La₄NiIn₃ [Pmm2] by r2SCAN meta-GGA => D_calc 6.553 g/cm3, nearest-neighbor distance averaged over all atoms 2.938 angstrom, cell length a 4.622 angstrom, length of lattice vector b 4.715 angstrom, c 11.15 angstrom, mean bond length between the In site and its 2 nearest neighbours 2.847 angstrom
Pb₃SnTe₄ [Cmmm] by DFT (PBEsol) => D_calc 7.895 g/cm3, nearest-neighbor distance averaged over all atoms 3.186 angstrom, cell length a 9.064 angstrom, length of lattice vector b 12.82 angstrom, c 4.528 angstrom, mean bond length between the Sn site and its 6 nearest neighbours 3.169 angstrom
ScRhSe [F4̄3m] by r2SCAN meta-GGA => D_calc 6.776 g/cm3, nearest-neighbor distance averaged over all atoms 2.623 angstrom, cell length a 6.058 angstrom, mean bond length between the Se site and its 4 nearest neighbours 2.623 angstrom
ScGa2AlO6 [R-3] by HSE06 hybrid DFT => D_calc 4.998 g/cm3, nearest-neighbor distance averaged over all atoms 1.919 angstrom, cell length a 5.102 angstrom, c 13.59 angstrom, mean bond length between the Sc site and its 6 nearest neighbours 2.101 angstrom